Computed values

[PBEsol on HSE06 geometries] 4H-SiC, Ti_{Si}-C_{i}, 4H polytype, charge +1, spin 1/2, on the quasi-cubic site of Si, about Cs symmetry, nucleus: Si with 4 C at 1.86 to 1.93 Å, 4.54 Å from the atom with the most spin (remark: this charge is never the stable one; the isotropic part lacks core polarization): isotropic part of the ²⁹Si hyperfine tensor = -36.4 MHz, ²⁹Si anisotropic hyperfine parameter b (with A∥ = a + 2b) = -3.95 MHz